Calculated properties

Zn2CdSe3 (Cmc21) by PBEsol+D3(BJ) -> calculated band gap 0.91 eV
RuCoAl$_2$ (No. 141) by DFT-PBE (remark: doubtful: it includes the strain energy of another functional's geometry) -> energy relative to the P4/mmm order with 33% unlike pairs -8.018 meV/atom